First-principles data

With PET-OMat-S (machine-learned potential), we obtain for w-BN (#186) (biaxial ε_∥ = +1%, (11-20) plane) an energy relative to the unstrained cell of 3.564 meV/atom and a mean in-plane stress, positive in tension of 9.349 GPa.